DFT results

When AlNi₃Mg₂ [R3̄m, rhombohedral] is calculated with r2SCAN meta-GGA, the shear modulus μ is 73 GPa and the elastic modulus (E) is 182 GPa.
When AlMnY [Amm2, orthorhombic] (transition: Curie) is calculated with PBE force theorem, the Curie-Weiss temperature Θ_CW from force-theorem exchange parameters is -744 K.
We ran r2SCAN+rVV10 on BiHf₃ [P3̄m1, trigonal] and found that its cell volume per atom is 24.4 Å³/atom.
When NbBaO₂N [Pmc2₁, orthorhombic] is calculated with r2SCAN meta-GGA, the cell volume per atom is 14.4 Å³/atom.